First-principles data

DD-RSH-CAM gives a substitutional Pt impurity at the Ti site in tetragonal lead titanate a minimum Pt–O interatomic distance in charge state -4 of 1.97 angstrom and a Δr(Pt) from the lattice site, q = -4 of 1.17 angstrom.

r2SCAN + transition-state theory predicts that fluorine substituting for oxygen in amorphous gallium zinc oxide with Ga:Zn = 2:1 (mean across sites) (remark: a learned potential made the glass; not checked against measurements; a lower hop is often missed; one hop doesn't show how mobile it is) has a log10 of the F hopping rate in s⁻¹ over the lowest barrier, charge state +1, at 100 °C of -7.7, a log10 of the F hopping rate in s⁻¹ over the lowest barrier, charge state +1, at 250 °C of -1.7 and a log10 of the F hopping rate in s⁻¹ over the lowest barrier, charge state +1, at 400 °C of 1.5.